First-principles data

interstitial H near the Ge(110)/GeO2 interface (within amorphous GeO2, 0.9 Å off interface 2, attached to 1 O in charge state q = +1, to 1 O in charge state q = -1) was studied in TASK (remark: one site in one model; includes a wider rearrangement of the stack; the H stays a proton, with its electrons on the stack's own atoms; the same calculation in HSE06 missed its lab check), where its Fermi energy relative to the Ge VBM at which charge states +1 and -1 are equally stable equals 0.35 eV.

interstitial H near the interface of Al2O3 on Ge(001) (0.2 Å into the Ge from interface 1, the upper (001) face of Ge against Al2O3, bonded to 1 O at charge +1, bonded to 1 Ge at charge -1) was studied in r²SCAN (remark: one site in one model; one charge is only metastable; not converged with the cell's size; its depth differs with its charge; the same calculation in HSE06 missed its lab check), where its Fermi energy relative to the Ge VBM at which charge states +1 and 0 are equally stable equals 1.36 eV.